According to TASK, an O vacancy in the interfacial region of orthorhombic HfO$_{2}$(100) on amorphous SiO$_{2}$ (layer: amorphous SiO$_{2}$, distance from interface 2: 4.6 Å, bonded atoms: 2 Si) (remark: one site in one model; shallow levels aren't counted) has a lowest-energy charge state with the Fermi level at the valence-band maximum of orthorhombic HfO$_{2}$ of 2 e and a stable charge state with the Fermi level at the CBM of orthorhombic HfO$_{2}$ of 0.00 e.